Simulation summary

crystal	space group	method	lowest Γ-point phonon frequency excluding acoustic modes (imaginary reported as negative) [1/cm]
Zr2HfS6	R-3, #148	rVV10	55.69
BiInS	P2_1/m, #11	PBEsol	32.09